Within RPA@r2SCAN, MgTaO2 (C2/m) is found to have a formation energy per atom of -2.27 eV/atom.
Within r²SCAN, NbO6TaV (P42nm) (remark: not the ground state) is found to have a formation energy per atom of -2.94 eV/atom.
Within r²SCAN, ordered Si0.5Sn0.5 (P4122) is found to have a formation energy per atom of 0.17 eV/atom.
Within PBEsol+D3, BrCl2Cs3 (P-3m1) is found to have a formation energy per atom of -2.33 eV/atom.
AgRh7 (Fm-3m) was studied in PET-OMAD-S (machine-learned potential), where its formation energy per atom equals 0.15 eV/atom.
Within r2SCAN+D3(BJ), AsCuSeTe (R-3m) is found to have a formation energy per atom of 0.00 eV/atom.
Within r²SCAN, ordered SnS0.4Se0.2Te0.4 (R-3m) is found to have a formation energy per atom of -0.33 eV/atom.
Mo3SSe7V (Pm) was studied in PBEsol (remark: doubtful: it includes the strain energy of another functional's geometry), where its formation energy per atom equals -0.74 eV/atom.
Al5Co2Cu2Ni (Cm) was studied in r2SCAN+rVV10, where its formation energy per atom equals -0.34 eV/atom.
S4SeTi (P2/m) was studied in r²SCAN (remark: doubtful: it includes the strain energy of another functional's geometry), where its formation energy per atom equals -0.57 eV/atom.
Within HSE06, B2 OZn (remark: doubtful: it includes the strain energy of another functional's geometry) is found to have a formation energy per atom of -0.75 eV/atom. Measurements on OZn (P63mc) find a formation enthalpy of -348.28 kJ/mol, or -1.8048 eV/atom (298.15 K).
Ca4CdPb2 (R-3m) was studied in PET-MAD-S 1.6 (machine-learned potential), where its formation energy per atom equals -0.61 eV/atom.
BPt6Y2 (Fm-3m) was studied in HSE06, where its formation energy per atom equals -1.14 eV/atom.
Within PBEsol, Pd5In2 (Cccm) is found to have a formation energy per atom of -0.44 eV/atom.
Within TM, GaSr3 (P4/mmm) is found to have a formation energy per atom of -0.17 eV/atom.
Within r²SCAN, KrF2 (Fm-3m) (remark: doubtful: it includes the strain energy of another functional's geometry) is found to have a formation energy per atom of 0.78 eV/atom. Measurements on KrF2 (solid) find a formation enthalpy of 15.5 kJ/mol (298 K).